DFT results

| formula | space group | case | functional | remark | result |
|---|---|---|---|---|---|
| HgPb2SnS4 | Cmmm | - | DFT-r2SCAN | - | DOS within ~0.2 eV of EF 0.152 states/eV per atom |
| LaRhGa | P-62m, No. 189 | - | BEEF-vdW | - | DOS within ~0.2 eV of EF 0.828 states/eV per atom |
| As3SbSTe5 | R3m, No. 160 | - | r2SCAN+D3(BJ) | - | V/N 27.3 Å³ per atom |
| Ta2NbW2Al4 | C2/m, No. 12 | - | PET-OMAD-S (machine-learned potential) | - | formation enthalpy -0.12 eV atom⁻¹ |
| Ba2Zr2S5 | P4/mmm, No. 123 | - | DFT-HSE06 | - | DOS within ~0.2 eV of EF 0.275 states/eV per atom |
| LaAg5S4 | C2/m, No. 12 | - | r2SCAN-L | - | V/N 22.4 Å³ per atom |
| Cs4CdIn2Cl12 | R-3m, No. 166 | - | PET-OMAD-S (machine-learned potential) | - | elastic stiffness constant C44 7.20 GPa; Voigt-Reuss-Hill Poisson ratio ν_VRH 0.271; speed of sound (longitudinal, polycrystalline) 2.770 km s⁻¹; polycrystalline shear wave velocity 1.552 km s⁻¹; Debye temperature from elastic constants 166.9 K |
| Pd2NiSi4 | C2/m, No. 12 | under uniaxial strain of -0.8% in the [100] direction | DFT-PBEsol | doubtful: it relaxed to a cell whose proportions differ from the given one's by over 8% | DOS within ~0.2 eV of EF 0.334 states/eV per atom; energy relative to the unstrained structure 0.174 meV/atom; σ_uniaxial (tensile > 0) -0.694 GPa |
| BaPrAlO4 | I4mm | - | SevenNet-l3i5 (machine-learned potential) | doubtful: it relaxed to a cell whose proportions differ from the given one's by over 8% | formation enthalpy -3.01 eV atom⁻¹ |
| Au6Si | R-3m, No. 166 | - | MN15-L | - | DOS within ~0.2 eV of EF 0.258 states/eV per atom |
| Sr3Pd7Cu2 | R-3m | at 2.5 GPa | DFT-HSE06 | - | DOS within ~0.4 eV of EF 0.212 states/eV per atom |
| Cs2PdCdBr6 | I4/mmm | - | LAK | - | directional harmonic mean hole mass ⟨1/mh*⟩⁻¹ 2.205 m_0; median ħω of optical transitions 3.975 eV |
| GdNbS4 | C2/c, No. 15 | - | DFT-PBEsol | - | V/N 21.1 Å³ per atom |
| titanium ditelluride | - | 2D form | DFT-HSE06 | doubtful: this k-mesh is coarse for a metal | E_vac − EF 4.74 eV |
| ScHf2Fe9 | R-3m, No. 166 | under uniaxial strain of -1.5% in the [0001] direction | vdW-DF2 | - | DOS within ~0.4 eV of EF 1.161 states/eV per atom; spin polarization P close to the Fermi level -12.37 %; highest spin moment of any atom 1.627 Bohr magnetons |
| V4WC4N | R-3m, No. 166 | - | HSEsol | - | DOS within ~0.2 eV of EF 0.379 states/eV per atom |
| Pd6AuCu | P4/mmm, No. 123 | - | SOGGA | - | V/N 14.3 Å³ per atom |
| BaNi3O4 | Cmmm, No. 65 | - | DFT-r2SCAN | not the ground state | net spin moment 0.25 Bohr magnetons per atom |
| Zr3WN6 | Cmc2_1, No. 36 | - | DFT-PBEsol | - | theoretical energy band gap 1.51 eV |
| C2H4N2Se2 | P2_1/c, No. 14 | - | r2SCAN+D3(BJ) | - | electron effective mass 1.12 m_0 |
| Mo3Rh4Ni | Cmm2 | - | r2SCAN+rVV10 | - | formation enthalpy -0.05 eV atom⁻¹ |
| Nb5Mo3 | P4/mmm | - | PET-MAD-S 1.6 (machine-learned potential) | - | elastic stiffness constant C44 39.45 GPa; Voigt-Reuss-Hill Poisson ratio ν_VRH 0.328; speed of sound (longitudinal, polycrystalline) 4.785 km s⁻¹; polycrystalline shear wave velocity 2.422 km s⁻¹; Debye temperature from elastic constants 312.8 K |
| Cs2LaYO4 | P2/m, No. 10 | - | optB88-vdW | - | theoretical energy band gap 2.29 eV |
| Ba2LaSbO6 | P4/mmm | on the lattice of Ba2TlSbO6 | TPSS | - | DOS within ~0.2 eV of EF 0.179 states/eV per atom |